Calculated properties

When La4TiO4Se4 in C2/m is calculated with hybrid DFT (HSE06), the high-frequency relative permittivity is 6.07, the refractive index n is 2.46, the birefringence magnitude is 0.457, the sub-gap reflectivity R is 0.179 and the electronic polarizability volume is 43.1 Å³ per formula unit. When B2 Mg1 O6 Sr2 in R-3m is calculated with hybrid DFT (HSE06), the high-frequency relative permittivity is 2.97, the refractive index n is 1.72, the birefringence magnitude is 0.094, the sub-gap reflectivity R is 0.071 and the electronic polarizability volume is 11.7 Å³ per formula unit. We ran hybrid DFT (HSE06) on F8 Ge1 Sn2 in C2/m and found that its high-frequency relative permittivity is 2.65, its refractive index n is 1.63, its birefringence magnitude is 0.037, its sub-gap reflectivity R is 0.057 and its electronic polarizability volume is 14.6 Å³ per formula unit. We ran r2SCAN+U and HSE06 on Ba1 Fe2 O4 in P6322 (remark: has imaginary modes) and found that its high-frequency relative permittivity is 3.87, its refractive index n is 1.97, its birefringence magnitude is 0.036, its sub-gap reflectivity R is 0.106, its electronic polarizability volume is 13.3 Å³ per formula unit and its highest LO frequency of the IR-active modes is 852 cm-1.